At the HSE06 level, NaIF6 (R-3, rhombohedral) shows a calculated minimum direct band gap of 5.45 eV, a mass per unit volume of 2.78 g/cm^3 and a formation energy with respect to competing phases of 28 meV per atom.